## Ga₂MoO₆ in #36
DFT-r2SCAN results
formation energy: -2.00 eV/atom

## Rb₄Ba₆Ni₅Ir₅O₃₀ in #166, (011̄2) surface
DFT-r2SCAN results
surface energy γ: 0.61 J/m2

## ZrTa₂O₆ in #14
DFT-HSE06 results
formation energy: -2.97 eV/atom

## Si10B11 in P-1, no spin
DFT-r2SCAN results
mass density: 2.37 g/cc
E_coh per atom: 5.37 eV/atom
density of states at the Fermi level: 0.048 per eV per atom